formula, case, method, remark, "E_reaction (passivation, H2 reservoir) at E_F = E_midgap of amorphous HfO2, negative for exothermic [eV]"
defect complex V_O + 2 H near the heterointerface of an amorphous HfO2 film on amorphous SiO2, at a depth of 1.5 Å in amorphous SiO2 from interface 1, HSE, one site in one model; not checked against measurements, -0.59